formula  symmetry  system  theory  magnetic moment [Bohr magnetons per atom]
tetragonal Br1 Cl5 Mn1 Tl2  I4mm, No. 107  on the lattice of Cs2MnCl5Br  r²SCAN0  0.33